DFT results

Compound; Space group; Case; Functional; Remark; Result
the aqueous half-reaction [Cu(CH4N2S)(H2O)5]²⁺ + e⁻ ⇌ [Cu(CH4N2S)(H2O)3]⁺ + 2 H2O; -; ligand, in any protonation state: thiourea; ωB97M-V/SMD//B3LYP-D4 with no outer waters and a literature proton hydration energy; "this method missed its lab check; the method's mean absolute error on like measurements is 0.49 V; a structure keeps a stray imaginary mode"; standard reduction potential vs. SHE 1.03 V
one Rh atom on free-standing monolayer h-BN with a six-atom hole (one ring); -; where it lands; r2SCAN+rVV10; this method missed its lab check; out-of-plane distance from the centre plane of the sheet 0.01 angstrom
vacancy-compensated B-doped Pca2₁ HfO2, B on 12.5% of cation sites and vacancies on 3.12% of O sites; -; cell and ions relaxed to zero stress, single Hf28B4O62 SQS cell; r2SCAN+rVV10; -; "Q_Bader(B), mean 2.42 e; Q_Bader(Hf), mean 2.73 e; Q_Bader(O), mean -1.39 e"
YNiGe; Pnma; r2SCAN structure, axes b < a < c; LAK + Boltzmann transport with a constant relaxation time; the same calculation in r2SCAN missed its lab check on Hall coefficients for a constant mean free path; "ordinary Hall coefficient for B ∥ a and ω_cτ ≪ 1 at 295 K (R_H < 0 for electrons) 6.15 ×10⁻¹⁰ m³/C; normal Hall coefficient at 295 K (low field along b, negative for n-type conduction) 0.163 ×10⁻¹⁰ m³/C; low-field ordinary R_H (295 K, H ∥ c) 3.21 ×10⁻¹⁰ m³/C; ordinary R_H at 295 K (low-field limit, directional average, negative if electron-like) 3.17 ×10⁻¹⁰ m³/C"
gas-phase ion-pair dissociation e⁻ + ZnBrI → ZnBr⁺ + I⁻ + e⁻; -; -; CCSD(T)//ωB97X-D3(BJ); not checked against measurements; thermochemical threshold at 0 K 8.97 eV
zinc blende Al0.67Sc0.33N doped with 8.33% Lu on the cation sites; -; cell and ions relaxed to zero stress, single Al28Sc16Lu4N48 SQS cell; r²SCAN; the same calculation in HSE06 missed its lab check; calculated energy gap (counting any defect levels) 3.02 eV
gas-phase reaction Ca(OEt)2 → Ca(OEt) + OEt; -; -; a collision-limit estimate on ωB97M(2)//PBE0-D3(BJ); not checked against measurements; "log10 k_∞ (s⁻¹), upper bound, 200 °C -24.9; log10 k_∞ (s⁻¹), upper bound, 300 °C -17.3; log10 k_∞ (s⁻¹), upper bound, 400 °C -12.0"
hybrid organosilica glass (SiCOH) with CH2 substituted for one in four bridging oxygens (simulation cell Si32C16O48H32); -; reaction Si-C + HCl → Si-Cl + H-C of one molecule with one Si-C bond, one bond chosen as representative, 1.86 Å long, coordination 2 O + 2 C at the attacked Si and 2 H + 2 Si at the leaving C, angles to the bond at that C 107°, 110°, 115°; rev-vdW-DF2 on r2SCAN+rVV10 geometries; "the same calculation in r2SCAN+rVV10 missed its lab check on reaction energies; the glass is a bond-switching model"; reaction energy relative to the gas-phase molecule and the pristine glass (negative = exothermic) 0.28 eV
clean W(110) surface; -; "reaction [S]* + Hf(NMe2)4 → NMe2* + [S]Hf(NMe2)3 (Hf(NMe2)4 = tetrakis(dimethylamido)hafnium) at a full inhibitor layer of butanethiol (bound by BuSH → C4H9* + S* + ½ H2; 2.7 per nm²), less one molecule per cell,, in-plane cell area 1.48 nm², pressure of the gas 10 Pa"; transition-state theory on r2SCAN+rVV10; "not checked against measurements; no saddle was found; the products lie above the transition state; with estimated vibrations"; "log10 of the site-normalised net rate (s⁻¹) at 150 °C, parallel reactions not considered -38.3; log10 of the site-normalised net rate (s⁻¹) at 250 °C, parallel reactions not considered -30.5; log10 of the site-normalised net rate (s⁻¹) at 350 °C, parallel reactions not considered -25.2"
aminated m-HfO2(001) (initially 3.8 μ-NH2 nm⁻² and 3.8 μ-OH nm⁻²) at an adsorbed HCl coverage of 3.8 nm⁻²; -; reaction HCl(g) → HCl(surface, split or whole), 1.05 nm² supercell; HSE06//r2SCAN+rVV10; "not checked against measurements; a rebuilt layer, which a real surface needn't reach; the starting surface has a lower form"; "ΔE_r averaged over coverage from 0 to this value -1.52 eV; mean energy of reaction for raising the coverage from 1.9 per nm² to this value -1.38 eV"
gas-phase negative ion formation via e⁻ + CCl2I2 → CCl2I⁻ + I; -; -; CCSD(T)//ωB97X-D3(BJ); not checked against measurements; thermochemical threshold at 0 K -0.63 eV
Mo(CO)4* → Mo(CO)3* + CO* on Mo(110); -; -; r2SCAN+rVV10//rev-vdW-DF2; this method puts whole depositions too far uphill; reaction energy with each species adsorbed separately -0.34 eV